Compound & Case & Method & Remark & Result \\
\hline
OH⁻ attack on a Ga(OH)$_2$(H$_2$O)-PH$_2$ cluster representing GaP with Ga–P bond rupture in aqueous medium & 4 extra explicit H2O, [etchant] = 1 M, hydrolysis pathway & PBE0-D3(BJ)/SMD//B3LYP-D4 & this method missed its lab check; the vibrations don't confirm a saddle; the metal has fewer neighbors than in many solids, so may react far more easily than its film; the metal may hold too few waters; ωB97M-V's barriers on metals are below measured ones & Gibbs energy barrier at 25 °C (largest rise from the reactants or any minimum reached first) 91.7 kJ/mol; log10 of the Eyring rate per bond in s⁻¹ (25 °C, 1 mol/L of etchant) -3.3 \\
Ge-Si bond oxidation in SiGe (modeled as a GeH(GeH$_3$)(SiH$_3$)-SiH$_3$ cluster) by peracetic acid (PAA) in aqueous solution & single-step oxidation in 1 M etchant, 3 extra water molecules treated explicitly & ωB97M-V/SMD//B3LYP-D4 & this method missed its lab check; ωB97M-V's barriers for Ge and SiGe are far above those from measured etch rates & Gibbs energy barrier at 25 °C (largest rise from the reactants or any minimum reached first) 110.2 kJ/mol; log10 of the Eyring rate per bond in s⁻¹ (25 °C, 1 mol/L of etchant) -6.5; log10 of the second-order Eyring rate constant per bond in L mol⁻¹ s⁻¹ (25 °C, dilute limit) -6.5 \\